Computed values

At the r2SCAN+rVV10 level, a shorted capacitor of polar (Pca21) Hf0.5Zr0.5O2 (001) between Ti-ended TiN(111) electrodes (8 cation planes thick, ordered alloy, rock-salt TiN strained to fit the film, abrupt single-domain model, polarization counted from cubic fluorite, polarized from bottom to top, with one added H atom between cation planes 4 and 5 from the bottom, one per 79 Å², neutral cell, planes counted from the interface that the polarization points away from) (remark: not checked against measurements; the film became distorted at an interface) shows a DOS at the Fermi level in cation layer 1 of 0.24 per eV per cation, a DOS at the Fermi level in cation layer 2 of 0.018 per eV per cation, a DOS at the Fermi level in cation layer 3 of 0.0038 per eV per cation, a DOS at the Fermi level in cation layer 4 of 0.0034 per eV per cation, a DOS at the Fermi level in cation layer 5 of 0.012 per eV per cation and a DOS at the Fermi level in cation layer 6 of 0.069 per eV per cation.